Computed values

Q: What does hybrid DFT (HSE06) give for Tc on Ti's site in rutile TiO2 (P42/mnm) (charge +1, spin 1, about C2 symmetry, nucleus: Ti with 6 O at 1.93 to 1.99 Å, 3.58 Å from the atom with the most spin, mean of 2 alike) (remark: not checked against measurements)?
A: The quadrupole coupling eQVzz/h of ⁴⁷Ti is -17.8 MHz and the field-gradient asymmetry η is 0.29.

Q: What does r²SCAN on HSE06 geometries give for a Ti dopant on a Zr site neighboring a vacancy on the O sublattice in monoclinic O2Zr (charge 0, spin 1, on the O site with 3 Zr at a mean 2.09 Å, about C1 symmetry, nucleus: Ti with 6 O at 2.04 to 2.28 Å, part of the defect and with the most spin) (remark: not checked against measurements; the sign means little, as η is near 1)?
A: The quadrupole coupling eQVzz/h of ⁴⁷Ti is 30.1 MHz.

Q: What does PBEsol on HSE06 geometries give for an Al dopant on a Si site neighboring a Ti dopant on a Hf site in zircon-type HfO4Si (charge 0, spin 1/2, about Cs symmetry, nucleus: Ti with 8 O at 1.93 to 2.31 Å, part of the defect, 2.12 Å from the atom with the most spin) (remark: not checked against measurements)?
A: The quadrupole coupling eQVzz/h of ⁴⁷Ti is 28.4 MHz.

Q: What does r²SCAN on HSE06 geometries give for Re on Ti's site in tetragonal SrTiO3 (I4/mcm) (charge 0, spin 3/2, about C4h symmetry, nucleus: Ti with 6 O at 1.93 to 1.96 Å, 3.92 Å from the atom with the most spin, mean of 6 alike) (remark: not checked against measurements; some of the distortion may be the host's own)?
A: The quadrupole coupling eQVzz/h of ⁴⁷Ti is -4.03 MHz.

Task: estimate the hybrid DFT (HSE06) result for Ti on Hf's site in HfO2 (Pca21) (charge -2, spin 1, about C1 symmetry, nucleus: Ti with 7 O at 2.15 to 2.40 Å, part of the defect and with the most spin) (remark: not checked against measurements; the electron may be partly the host's own).
Answer: quadrupole coupling eQVzz/h of ⁴⁷Ti -25.7 MHz and field-gradient asymmetry η 0.65